Computed values

Compound  Space group  System  Method  Energy relative to the unstrained structure [meV per atom]  Mean in-plane stress (negative in compression) [GPa]
CoCuGaSb  No. 26  +2% biaxial strain in the (001) plane, other dimensions held  SevenNet-l3i5 (machine-learned potential)  6.673  3.115